{"formula": "brannerite-type MgV2O6", "sg": "C2/m", "case": "(010) surface, ending in MgV2O6 over MgV2O6", "xc": "r2SCAN meta-GGA", "tensile surface stress averaged over directions [N/m]": 1.2}
{"formula": "FeB-type YNi(001)", "sg": "Pnma, orthorhombic", "case": "top layer YNi, then YNi", "xc": "r2SCAN meta-GGA", "tensile surface stress averaged over directions [N/m]": 1.3}